DFT results

1. CH2C(ads) → CHC(ads) + H(ads) on the Mo(321) surface: RPBE//rev-vdW-DF2 energy barrier for the surface reaction from the adsorbed initial state 0.49 eV
2. loss of one CH3C(CH2)CH3 ligand from Ta(CH3C(CH2)CH3)Br4* to form TaBr4* and CH3C(CH2)CH3* on aluminum-terminated Al3Ta(110): r2SCAN+rVV10//rev-vdW-DF2 (remark: the same calculation in rev-vdW-DF2 missed its lab check) energy barrier for the surface reaction from the adsorbed initial state 0.55 eV
3. the reaction CH3CH2I* → CH2CH2I* + H* on Ru(0001) precovered with 1.9 (EtCp) per nm², 1.59 nm² cell: optB88-vdW//rev-vdW-DF2 (remark: the same calculation in rev-vdW-DF2 missed its lab check on clean surfaces' barriers; the saddle is mainly another motion than the bond's breaking; a reactant or product has no intact minimum; further bonds break past the saddle) energy barrier for the surface reaction from the adsorbed initial state 0.06 eV
4. elementary step CH2NCHC* → CHNCHC* + H* at the Co/Si-terminated (100) surface of CoSi: RPBE//rev-vdW-DF2 energy barrier for the surface reaction from the adsorbed initial state 0.66 eV